Computed values

| crystal | symmetry | system | theory | remark | result |
|---|---|---|---|---|---|
| HfRh4Zn2Si | P4/mmm, #123 | - | PBEsol | - | average volume per atom 13.8 Å³/atom |
| InGa4BSb6 | P3m1, #156 | - | PET-MAD-S 1.6+D3(BJ) (machine-learned potential) | - | B0 54 GPa |
| Al5P4As | Imm2 | - | HSE06 | - | computed band gap 2.12 eV |
| CoGaSn | F-43m, #216 | - | LDA | without LO-TO splitting | top zone-centre optical mode 218 cm⁻¹ |
| Ga3In2N4Sb | Imm2, #44 | - | PBEsol | - | formation energy -0.14 eV/atom |
| Sc2CuGa3 | P3m1, #156 | - | MACE-MPA-0 (machine-learned potential) | - | B0 79 GPa |
| TaNb5AsSb5 | Imm2 | - | r2SCAN | - | average volume per atom 20.7 Å³/atom |
| SrCaMgAsP | Cmc21, #36 | - | mBEEF | - | average volume per atom 26.0 Å³/atom |
| Pt3Ag | C2/m, #12 | - | PBEsol | - | near-Fermi-level density of states (DOS, window half-width ≈ 0.4 eV) 1.110 states/eV per atom |
| TiAuZn2 | P4/mmm, #123 | - | r2SCAN | - | near-Fermi-level density of states (DOS, window half-width ≈ 0.2 eV) 0.871 states/eV per atom; mean Fermi velocity ⟨vF⟩ 3.806 10⁵ m/s |
| Ca2IrPt3 | R-3m, #166 | - | AM05 | - | formation energy -0.75 eV/atom |
| PbVAsO6 | P312 | - | PBEsol | - | hole conductivity effective mass (directional harmonic mean) 0.528 mₑ; modulus of rigidity (Hill average) 45.33 GPa; Young's modulus (Voigt–Reuss–Hill average) 119.7 GPa; C11 241.5 GPa; C12 129.2 GPa |
| Fe2Co | Cmmm | - | HSE06 | - | formation energy -0.29 eV/atom |
| Cs2CdZnP2 | P-6m2, #187 | - | PET-OMat-S (machine-learned potential) | - | formation energy -0.33 eV/atom |
| MgAlIn2 | I-4m2, #119 | under biaxial strain of +1.5% in the (001) plane | LDA | doubtful | energy relative to the unstrained structure 1.962 meV per atom |
| FePdNi2B2 | Fmm2, #42 | - | WC | not the ground state | near-Fermi-level density of states (DOS, window half-width ≈ 0.4 eV) 0.772 states/eV per atom; spin polarisation near the Fermi level -30.31 %; largest atomic spin magnetic moment 2.070 μ_B |